Within DFT-HSE06, a (110)-oriented cubic HfMnIrRh surface (F4̄3m) (4.4 Å thick) is found to have a magnetic moment per atom of 1.18 μB/atom. Within DFT (LDA), orthorhombic TlCrO₂Cl₂ (Pmm2) is found to have a magnetic moment per atom of 0.50 μB/atom. The (110) surface of MnFe2CoPt2 (P4mm) (5.6 Å film) was studied in rMS-RPBEl, where its magnetic moment per atom equals 2.09 μB/atom. LaNiO3 (C2/c) was studied in DFT-HSE06 (remark: doubtful), where its magnetic moment per atom equals 0.20 μB/atom. CoRhF6 (R-3) was studied in DFT-HSE06, where its magnetic moment per atom equals 0.50 μB/atom. Within DFT-r2SCAN, rhombohedral Ti₄Co₃Pd (R3̄m) is found to have a magnetic moment per atom of 0.27 μB/atom. Within DFT-HSE06, CePdCd (P-62m) is found to have a magnetic moment per atom of 0.37 μB/atom. Within DFT-PBEsol, the (110) surface of ScTaRuFe (F-43m) (6.6 Å film) is found to have a magnetic moment per atom of 0.20 μB/atom.